| Crystal | Symmetry | Functional | Density of states within about 0.4 eV of the Fermi level [states/eV per atom] |
|---|---|---|---|
| PbSi₃ | C2/m | r²SCAN+SOC | 0.114 |